DFT results

compound, symmetry, case, method, remark, result
amorphous indium gallium oxide with an atomic In:Ga ratio of 1:1, -, "O atom (neighbours Ga at 1.96 Å (which has 5 O), In at 2.11 Å (6 O), In at 2.19 Å (6 O), In at 2.27 Å (5 O); 2.09 Å from the defect) at an O vacancy (charge 0; the missing O was bonded to 2 In and 2 Ga; nearest metals Ga at 1.3 Å, In at 1.9 Å, In at 2.2 Å, Ga at 2.6 Å and Ga at 3.6 Å)", DFT-r2SCAN, not checked against measurements; a learned potential made the glass; with the core hole its sign may differ, initial-state contribution to the O 1s binding energy shift from the average over O atoms in the defect-free film 0.11 eV; initial-state O 1s core-level binding energy shift relative to the same atom in the defect-free structure 0.65 eV
titanium dioxide, P4₂/mnm, "rutile-type structure, shear on (110) along [001], other stresses relaxed", DFT-r2SCAN, not checked against measurements; approximate; only a few wavevectors were tested, true stress at the onset of the first instability (soft phonon mode) 3.10 GPa; engineering shear strain γ at first instability 2.4 %
missing As atom near the interface of Al₂O₃ on In₀.₅Ga₀.₅As(001) terminated by cations, -, "depth 2.0 Å into In₀.₅Ga₀.₅As from interface 1 (top cation-terminated In₀.₅Ga₀.₅As(001)/Al₂O₃ interface), bonded to 2 Ga and 2 In", DFT-HSE06, one site in one model; one charge is only metastable; includes a wider rearrangement of the stack; this method missed its lab check, "(+3/+1) charge transition level above the VBM of In₀.₅Ga₀.₅As -0.44 eV; thermodynamic transition level (+3/+1), energy below the conduction band edge of In₀.₅Ga₀.₅As 0.96 eV; E(+3/+1) − EV, with EV of amorphous Al₂O₃ 1.93 eV; (+3/+1) charge transition level below the CBM of amorphous Al₂O₃ 3.50 eV; (+2/+1) charge transition level above the VBM of In₀.₅Ga₀.₅As -1.09 eV; thermodynamic transition level (+2/+1), energy below the conduction band edge of In₀.₅Ga₀.₅As 1.61 eV"
the gas-phase ligand exchange TaH2Cl3 + BH3 → TaH3Cl2 + BH2Cl, -, -, collision-limit rate theory on PW6B95-D3(BJ)//ωB97X-D3(BJ), "not checked against measurements; no saddle was found, and the real rate may be far lower; the pair may be trapped as a complex", upper bound on log10 k_HPL at 100 °C (k in cm³/molecule/s) -15.7; upper bound on log10 k_HPL at 200 °C (k in cm³/molecule/s) -14.1; upper bound on log10 k_HPL at 300 °C (k in cm³/molecule/s) -13.0; upper bound on log10 k_HPL at 400 °C (k in cm³/molecule/s) -12.2
joint attack of aqueous HF and H₃O⁺ on cluster-modeled low-k organosilicate (Si(OH)F₂-CH₃) with Si-C bond rupture, -, "with 3 extra waters treated explicitly, 1 mol L⁻¹ preassembled etchant, via an associative path other than the lowest path identified", LC-ωPBE-D3(BJ)/SMD//B3LYP-D4, this method missed its lab check, "overall free-energy barrier ΔG‡ (25 °C, largest climb from the reactants or any earlier minimum) 155.8 kJ/mol"
LaF₃ surface with (0001) orientation, -, "ligand transfer F* + B(CH3)3 → CH3* + BF(CH3)2, which hands CH3 to a top La atom (originally bonded to 9 F), 1.33 nm² surface cell", r2SCAN+rVV10, -, C-La distance of the newly formed bond in the product 2.76 Å
2H-molybdenum diselenide, -, I-on-Se substitution (I_Se), r2SCAN+rVV10 with HSE06 band edges, not converged with the cell's size; this method missed its lab check, trap level Et − Ev (+/0) 1.06 eV; trap depth Ec − Et (+/0) 0.33 eV
additional Ag atom in porous low-k organosilicate (SiCOH) containing two CH3 groups for every three Si, -, mean over the most stable site of each cell, HSE06 on r2SCAN geometries, not checked against measurements; the glass is a bond-switching model, trap level Et − Ev (+/0) 4.21 eV; trap level Et − Ev (0/-) 5.51 eV
SiO2 on Si(001) (model 2), -, "Si dangling bond (backed by three Si, a model of the Pb1 centre) near the interface, 1.1 Å into the Si from interface 2, total charge 0, reaction: Si• + H2O → Si-OH + H", RPBE, "one path at one site in one model; the released atom ends up bonded, not free; not checked against measurements", activation energy of the forward reaction 0.67 eV; reverse reaction barrier 0.56 eV; energy change of the reaction (products minus reactants) 0.10 eV
trisilylamine adsorbed on bare wurtzite ZnO(10-10), -, "non-dissociative adsorption, θ = 0.75 nm⁻²", r2SCAN+rVV10, "not checked against measurements; at best metastable, as a reacted form is lower in r2SCAN+rVV10", adsorption energy (negative if bound) -1.32 eV
reactant complex (RC) for the insertion reaction Pt(CH₃)₂(CO)₂ + SiF₂ → Pt(SiF₂CH₃)(CH₃)(CO)₂ in the gas phase, -, spin multiplicity 1, PW6B95-D3(BJ)//ωB97X-D3(BJ), not checked against measurements, relative enthalpy at 298 K (vs. separated reactants) -41.2 kJ/mol
pre-reactive complex for gas-phase ligand exchange between Nb(CH₃)₃Cl₂ and Zn(C₂H₅)₂ to form Nb(C₂H₅)(CH₃)₂Cl₂ and Zn(C₂H₅)(CH₃), -, spin multiplicity 1, ωB97X-D3(BJ), -, r(Zn–C) for the bond made in the reaction 3.26 Å; Mayer bond order of the Zn–C bond formed in the reaction 0.03
V_N + H near the Al₂SiO₅/GaN(0001) interface, -, "at a depth of 1.5 Å in GaN, measured from interface 1 between its Ga face (0001) and Al₂SiO₅", DFT-r2SCAN, one site in one model; the passivant doesn't stay bonded at the defect; not checked against measurements, "energy released on binding a free H atom, with the defect in charge state 0 both before and after 2.79 eV"
zinc-blende InP, F-43m, "Rh on In's site, net spin 2 μB at charge 0 and 3 μB at charge -1", DFT-HSE06, "the spin is unsure; from an extrapolated curve; such barriers missed their lab check, and real ones can be far lower", classical barrier for hole capture at charge state -1 (configuration-coordinate diagram) 0.52 eV
cubic boron arsenide, -, "Sc-on-B substitution (Sc_B), total magnetic moment 1 μB for q = +1 and 0 μB for q = 0", DD-r2SCAN, it has rearranged away from the named sites; such values missed their lab check, "Eem for electron capture at q = +1 (vertical, if radiative) 1.32 eV; vertical photoionization energy for hole emission from charge state +1 0.56 eV"
diniobium nitride, P3̄1m, Mg interstitial defect (Mgᵢ), optB86b-vdW on r2SCAN geometries, not checked against measurements, E_sol(Mg) vs. bulk Mg 6.57 eV
dinickel silicide, Pnma, "unsupported (001) film with a thickness of 1.05 nm, made, 18-atomic-layer slab, Ni-terminated on both sides, unrelaxed spacing of 0.64 Å to the subsurface Si layer", DFT-r2SCAN, -, N(EF) 0.436 states/(eV atom)
α-quartz silica, P3₂21, "Re-on-Si substitution (Re_Si), charge +1, spin 1, about C2 symmetry, nucleus: O with 1 Si at 1.66 Å and 1 Re at 1.82 Å, 1.82 Å from the atom with the most spin, mean of 2 alike", DFT-HSE06, -, p-projected spin magnetization within the atom's PAW sphere 0.080 electrons
2H-aluminum nitride, -, "As interstitial defect (Asᵢ), in the q = -1 charge state", r2SCAN + T-matrix, "not checked against measurements; the defect's scattering is probably a little low; a charged defect's resonance can depend on the cell's size; rough, as an atom is too loosely held to be harmonic", "frequency of the lowest phonon-scattering resonance, sharp or broad, determined from scattering phase shifts 1.8 THz"
4H-silicon carbide, -, "Mg-Mg pair (Mg_Si–Mg_Si), 4H polytype, charge -1, spin 3/2, on the hexagonal site of Si and the quasi-cubic site of Si, about C1 symmetry, nucleus: C with 3 Si at 1.85 to 1.86 Å and 1 Mg at 2.15 Å, 3.49 Å from the atom with the most spin", DFT-HSE06, -, A_iso(¹³C) 14.6 MHz; dipolar ¹³C hyperfine coupling constant T (A∥ = a_iso + 2T) 15.8 MHz; site spin magnetisation (Voronoi-cell integration) 0.496 electrons; spin-up minus spin-down s occupation in the atom's PAW sphere 0.015 electrons; p-projected spin magnetization within the atom's PAW sphere 0.267 electrons
"fluorinated monoclinic HfO2(-111), with 18.3 F per nm²", -, "F atom (bonded to W, and to Hf of the surface) of intact adsorbed WF6, coverage 0.76 per nm²", HSE06 ΔSCF on r2SCAN+rVV10 geometries, "not checked against measurements; the surface is metastable, as it has a lower form; a bond of the surface opens", F 1s XPS chemical shift referenced to the F atom bonded to W in the free WF₆ molecule 0.03 eV
amorphous In-Ga-Zn oxide (In:Ga:Zn = 1:3:6), -, "O atom (bonded to 2 In and 1 Ga; 2.74 Å from the defect) at an O vacancy holding two H (charge 0; as two H on metals; the missing O was bonded to 2 Ga and 1 Zn; nearest metals Ga at 1.8 Å, Ga at 1.9 Å, Zn at 2.5 Å, Ga at 2.6 Å and Zn at 3.2 Å)", LAK on r2SCAN geometries, such values missed their lab check; a learned potential made the glass, ¹⁷O C_Q 3.68 MHz
wurtzite GaN, P63mc, "Cd on Ga's site next to S on N's site, charge +1, spin 1/2, about C1 symmetry, nucleus: Ga with 4 N at 1.94 Å, 1.94 Å from the atom with the most spin", DD-PBE0 on HSE06 geometries, -, CQ(⁶⁹Ga) 9.11 MHz; site spin magnetisation (Voronoi-cell integration) -0.004 electrons
SiF₂–NH linkage (Si–N) in the cyclic silicon nitride cluster SiF₂NH(SiH₂NH) cleaved by water in aqueous solution, -, "pure water, 3 explicit water molecules added, via the associative pathway", LC-ωPBE-D3(BJ)/SMD//B3LYP-D4, this method missed its lab check, ΔGPC relative to isolated reactants (T = 25 °C) -120.8 kJ/mol